| formula | space group | theory | result | experiment |
|---|---|---|---|---|
| In2O(PO4) | C2/m, #12 | r²SCAN | crystal density 5.45 g/cc; formation energy with respect to competing phases 61 meV per atom; atomisation energy per atom 4.83 eV atom⁻¹ | - |
| Na2CoO3 | Cmc2_1, #36 | r²SCAN | crystal density 3.04 g/cc; formation energy with respect to competing phases 19 meV per atom; atomisation energy per atom 4.01 eV atom⁻¹ | - |
| SmCuP2 | I4/mmm | r²SCAN | crystal density 6.51 g/cc; formation energy with respect to competing phases 37 meV per atom; DOS(E_F) 0.19 per eV per atom | - |
| GaAl2N3 | Cmc2_1, #36 | r²SCAN | crystal density 4.28 g/cc; formation energy with respect to competing phases 2 meV per atom; atomisation energy per atom 5.37 eV atom⁻¹ | - |
| V4AlSn | P4/mmm, #123 | r²SCAN | crystal density 6.30 g/cc; formation energy with respect to competing phases 47 meV per atom; atomisation energy per atom 4.44 eV atom⁻¹; DOS(E_F) 0.93 per eV per atom | - |
| V6O5F19 | Cm | r2SCAN+U+rVV10 | crystal density 3.48 g/cc | - |
| HfV2O6 | Pbcn, #60 | r2SCAN+U | crystal density 6.81 g/cc; formation energy with respect to competing phases 18 meV per atom | - |
| LiZnBO3 | Cc, #9 | r²SCAN | crystal density 3.71 g/cc; formation energy with respect to competing phases 11 meV per atom; atomisation energy per atom 5.20 eV atom⁻¹ | - |
| MgRhSb | F-43m, #216 | r²SCAN | crystal density 6.93 g/cc; formation energy with respect to competing phases 31 meV per atom; atomisation energy per atom 3.81 eV atom⁻¹; DOS(E_F) 0.56 per eV per atom | - |
| rock-salt NaBr | Fm-3m, #225 | r²SCAN | crystal density 3.24 g/cc; atomisation energy per atom 3.01 eV atom⁻¹ | density = 3.203 g/cm³ (rock salt, 298 K, X-ray density), cohesive energy = 3 eV per atom (NaCl type) |
| adamite-type Co2(PO4)(OH) | - | r2SCAN+U+rVV10 | crystal density 3.83 g/cc; formation energy with respect to competing phases -13 meV per atom | - |
| Lu4CoGe8 | Pmm2, #25 | r²SCAN | crystal density 9.00 g/cc; formation energy with respect to competing phases 21 meV per atom; atomisation energy per atom 4.65 eV atom⁻¹; DOS(E_F) 0.37 per eV per atom | - |